DFT-LDA gives Co4PtTi (F-43m) (ε_biax = -1.5% in the (111) plane, all other strains zero) a theoretical band gap of 0.00 eV. DFT (PBEsol) predicts that AgCu4 (I4/m) has a density of states within about 0.2 eV of the Fermi level of 0.301 states/eV per atom. DFT (PBEsol) predicts that PrRhNiGeSb (P4/nmm) has a formation energy of -0.78 eV/atom. EAM (force field) gives TaW8 (I4/mmm) an elastic constant C44 of 150.7 GPa, a Poisson's ratio (Hill average) of 0.288, a longitudinal speed of sound in a polycrystal of 5.060 km/s, a transverse speed of sound in a polycrystal of 2.763 km/s and an elastic Debye temperature of 363.8 K. r2SCANh predicts that Ag2GeHgS4 (I-42m) has a volume of 23.1 Å³/atom. RPA@r2SCAN predicts that PbS (I4/mmm) has a formation energy of -0.71 eV/atom. Experiment gives PbS (Fm-3m) a formation enthalpy of -100 kJ/mol (298 K). DFT-LDA predicts that ordered Ga0.5Al0.5Se (P-6m2) (remark: doubtful) has an electron effective mass of 0.57 m_e. HSE06 hybrid DFT gives V4TiC5 (R-3m) (-1% biaxial strain in the (0001) plane) a volume of 8.8 Å³/atom. PET-MAD-S 1.6 (machine-learned potential) gives LaRu2Ge (Cmcm) (remark: without LO-TO splitting) a highest zone-center phonon of 271 cm-1. PBEsol+DMFT gives RhTi8 (I4/mmm) a largest lasting moment of a d shell in the paramagnet of 0.349 μB, a largest instantaneous moment of a d shell of 1.707 μB and a mass enhancement of the quasiparticles of 1.266. HSE06 hybrid DFT predicts that TiRhPtCu (Pmmm) (at 6 GPa) has a volume of 13.4 Å³/atom. PET-MAD-S 1.6 (machine-learned potential) gives Y5Ti3N8 (R-3m) a shear modulus (Hill average) of 139.7 GPa, a Young's modulus (Hill average) of 334.7 GPa, an elastic constant C11 of 361.4 GPa, an elastic constant C12 of 94.08 GPa, an elastic constant C13 of 90.81 GPa and an elastic constant C33 of 386.7 GPa.